Computed values

ordered GeTe0.25S0.75 [Pm-3m, cubic]
functional: GGA-PBE
remark: doubtful: the cell and its end members may not have kept one structure
mixing energy relative to GeS and GeTe in the Fm-3m structure: 86.57 meV per atom